We ran r2SCAN+rVV10 on V substituting for Fe in L12 FePd3 (Pm-3m) (1 in 8) and found that its D(E) averaged from about 0.4 eV below to about 0.4 eV above EF is 0.710 states/eV per atom, its spin polarisation in the vicinity of the Fermi level is -27.63 % and its maximum spin magnetic moment on a single atom is 3.629 Bohr magnetons.
When a sulfur atom occupying a carbon lattice site (SC) (site 5 of 8) in TaNbC2 (R3m, rhombohedral) (4.17% S-doped) is calculated with PBEsol, the D(E) averaged from about 0.4 eV below to about 0.4 eV above EF is 0.344 states/eV per atom.
We ran HSE06 on a neutral manganese monovacancy (VMn) in CuMn4GaSe8 (I-4m2, tetragonal) (28-atom host supercell) and found that its D(E) averaged from about 0.4 eV below to about 0.4 eV above EF is 0.259 states/eV per atom, its spin polarisation in the vicinity of the Fermi level is 95.95 %, its total spin magnetic moment of the cell is 25 Bohr magnetons and its maximum spin magnetic moment on a single atom is 4.188 Bohr magnetons.
We ran HSEsol on Mn4LiCo7Si4 (Fd-3m, cubic) (widely separated impurity pair) and found that its D(E) averaged from about 0.4 eV below to about 0.4 eV above EF is 0.241 states/eV per atom, its spin polarisation in the vicinity of the Fermi level is 22.92 %, its total spin magnetic moment of the cell is 41.83 Bohr magnetons and its maximum spin magnetic moment on a single atom is 3.601 Bohr magnetons.
When pyrochlore iridate Lu2Ir2O7 is calculated with PBEsol, the D(E) averaged from about 0.4 eV below to about 0.4 eV above EF is 0.450 states/eV per atom.
We ran r2SCAN+SOC on a neutral carbon interstitial (C_i) in Zr3Ta4C7 (P1, triclinic) (42-atom host supercell) and found that its D(E) averaged from about 0.4 eV below to about 0.4 eV above EF is 0.267 states/eV per atom.
When a neutral germanium-on-cobalt antisite defect (GeCo) (next to 2 As and 2 Ge) in La2Co4Ge3As (P4mm, tetragonal) (30-atom host supercell) is calculated with PBEsol, the D(E) averaged from about 0.4 eV below to about 0.4 eV above EF is 0.755 states/eV per atom, the spin polarisation in the vicinity of the Fermi level is 7.80 %, the total spin magnetic moment of the cell is 5.055 Bohr magnetons and the maximum spin magnetic moment on a single atom is 0.577 Bohr magnetons.
We ran r²SCAN on a neutral Mn vacancy (next to 4 Co and 4 Mn) in Mn2CoIn (F-43m) (32-atom cell) (remark: doubtful: the run may have ended in a false, metastable or unconverged electronic or spin state) and found that its D(E) averaged from about 0.4 eV below to about 0.4 eV above EF is 0.710 states/eV per atom, its spin polarisation in the vicinity of the Fermi level is -28.28 %, its total spin magnetic moment of the cell is 14.14 Bohr magnetons and its maximum spin magnetic moment on a single atom is 4.073 Bohr magnetons.
We ran r²SCAN on a neutral hafnium interstitial (Hf_i) in Hf3C2Sb (P6_3/mmc, hexagonal) (36-atom host supercell) and found that its D(E) averaged from about 0.4 eV below to about 0.4 eV above EF is 0.332 states/eV per atom.
When Ti3Ir3SiGe2 (P-62m) is calculated with vdW-DF-cx, the D(E) averaged from about 0.4 eV below to about 0.4 eV above EF is 0.700 states/eV per atom.
We ran r2SCAN+SOC on a neutral palladium monovacancy (VPd) in TaPdZn2 (P4/mmm, tetragonal) (32-atom host supercell) and found that its D(E) averaged from about 0.4 eV below to about 0.4 eV above EF is 0.437 states/eV per atom.
We ran HSE06 on ZrCr2Al4 (I4/mmm, tetragonal) (remark: doubtful: the cells may differ in a second way, such as a distortion that only some of them made, so their differences needn't come from the stated change) and found that its D(E) averaged from about 0.4 eV below to about 0.4 eV above EF is 0.445 states/eV per atom.
We ran PBEsol on Bi substituting for Hf (site 3 of 5) in Hf5ZrV2N8 (P4mm) (10% Bi) (remark: doubtful) and found that its D(E) averaged from about 0.4 eV below to about 0.4 eV above EF is 0.429 states/eV per atom, its spin polarisation in the vicinity of the Fermi level is 0.68 %, its total spin magnetic moment of the cell is 0.195 Bohr magnetons and its maximum spin magnetic moment on a single atom is 1.008 Bohr magnetons.
When TaVPt14 (P4/mmm, tetragonal) is calculated with r2SCAN+D3(BJ), the D(E) averaged from about 0.4 eV below to about 0.4 eV above EF is 0.914 states/eV per atom.
We ran N12 on a neutral rhodium-on-gallium antisite defect (RhGa) (5-fold site) in Ca2Rh4InGa3 (P-4m2, tetragonal) (30-atom host supercell) and found that its D(E) averaged from about 0.4 eV below to about 0.4 eV above EF is 0.537 states/eV per atom.
We ran HSE06 on a neutral copper monovacancy (VCu) (site 2 of 4) in Au3Cu4InSn8 (P3m1, trigonal) (48-atom host supercell) and found that its D(E) averaged from about 0.4 eV below to about 0.4 eV above EF is 0.362 states/eV per atom.
When Cu substituting for Fe in Nb2Fe3Co (P63/mmc) (1 in 18) is calculated with r²SCAN, the D(E) averaged from about 0.4 eV below to about 0.4 eV above EF is 1.044 states/eV per atom, the spin polarisation in the vicinity of the Fermi level is 9.29 %, the total spin magnetic moment of the cell is 49.33 Bohr magnetons and the maximum spin magnetic moment on a single atom is 2.643 Bohr magnetons.
We ran vdW-DF-cx on Sr2ZrAlO6 (I4/mmm, tetragonal) and found that its D(E) averaged from about 0.4 eV below to about 0.4 eV above EF is 0.473 states/eV per atom.
When a neutral tellurium monovacancy (VTe) (site 1 of 2) in Pt5S2Se6Te2 (Cm, monoclinic) (30-atom host supercell) is calculated with r2SCAN+D3(BJ), the D(E) averaged from about 0.4 eV below to about 0.4 eV above EF is 0.298 states/eV per atom.
When AlInB2Sb3As (Cm, monoclinic) is calculated with v2-sregTM, the D(E) averaged from about 0.4 eV below to about 0.4 eV above EF is 0.143 states/eV per atom.
When Hf3ZrIr4Sn4 (Pm, monoclinic) is calculated with r²SCAN, the D(E) averaged from about 0.4 eV below to about 0.4 eV above EF is 0.448 states/eV per atom and the mixing energy relative to HfIrSn and ZrIrSn in the Pnma structure is 0.191 meV/atom.
We ran HISS on a neutral Pd-on-Zn antisite in WPd6Zn (P4/mmm) (32-atom cell) and found that its D(E) averaged from about 0.4 eV below to about 0.4 eV above EF is 0.253 states/eV per atom.
When a neutral Fe-on-Nb antisite (next to 4 Fe and 4 Mn) in Nb4Mn3Fe (Pmmm) (32-atom cell) is calculated with BEEF-vdW, the D(E) averaged from about 0.4 eV below to about 0.4 eV above EF is 0.643 states/eV per atom, the spin polarisation in the vicinity of the Fermi level is 14.55 %, the total spin magnetic moment of the cell is 6.467 Bohr magnetons and the maximum spin magnetic moment on a single atom is 2.796 Bohr magnetons.
When a zinc atom occupying an aluminum lattice site (ZnAl) in Ti6Al2N (P-3m1, trigonal) (1 out of 6) is calculated with PBEsol, the D(E) averaged from about 0.4 eV below to about 0.4 eV above EF is 0.997 states/eV per atom.